Simulation summary

| Formula | System | Theory | Remark | Result |
|---|---|---|---|---|
| TiN(111), with a full layer of F in the places of the next N | recoil ejection of N from the surface, kick along the outward normal to the N atom, which has 6 N-Ti bonds to the surface and lies 2.45 Å below the highest atom, 0.93 nm² cell at 0 K, one trajectory after a recoil of 17.59 eV | r2SCAN molecular dynamics | - | largest force drawing N back toward the surface 6.74 eV/Å; N rise at F_max 0.63 Å; polar ejection angle θ as the N clears the surface 3 deg; lateral KE of the ejected N as it comes clear 0.00 eV; slab kinetic energy as the N atom clears the surface 3.28 eV; maximum slab-atom displacement d_max as the N clears the surface 0.96 Å |
| a Si dangling bond (backed by three Si) near the interface of SiO2 on Si0.75Ge0.25(001) strained to Si | 0.8 Å into the Si0.75Ge0.25 from interface 2, total charge +1, reaction: Si-H → H in one of that atom's back bonds | hybrid DFT (HSE06) | one path at one site in one model; the products have a lower arrangement; this method missed its lab check | activation energy of the reverse reaction 0.25 eV |